Simulation summary

| Compound | Space group | Functional | Hole eff. mass (directional harmonic avg.) [mₑ] |
|---|---|---|---|
| ScAlO3 | #161 | DFT (LDA) | 1.097 |